{"compound": "trigonal BaSrCo4O8", "space_group": "P-3, no. 147", "system": "+3% strain along [0001], no Poisson relaxation", "method": "r²SCAN", "magnetic moment per atom [μB per atom]": 0.00}
{"compound": "Ca2TaSnO6", "space_group": "R3", "method": "GGA-PBEsol", "DOS near E_F (about ±0.2 eV) [states/eV per atom]": 0.290}
{"compound": "triclinic C6H10Cl4N4Sn", "space_group": "P-1, no. 2", "method": "HSE06+D3(BJ)", "remark": "doubtful", "electron band mass [mₑ]": 3.26}
{"compound": "trigonal PbMn2Cl6", "space_group": "P-31m, no. 162", "method": "RS-DDH", "maximum site-projected spin moment [μ_B]": 4.552}